{"formula": "rhombohedral MgLa₂HfO₆", "sg": "R3̄", "case": "(112̄0) surface, 8.6 Å film", "xc": "r2SCAN", "electron affinity χ [eV]": 1.84}
{"formula": "tetragonal La₂MnAu₃Ge₄", "sg": "P4̄m2", "case": "Ge_Au× (4-fold site), 30-atom cell", "xc": "r2SCAN", "N(E) within ~0.4 eV of EF [states/eV per atom]": 0.406, "spin polarization near EF [%]": -19.98, "net μ_spin per cell [μB]": 12.45, "maximum site-projected spin moment [μB]": 4.056}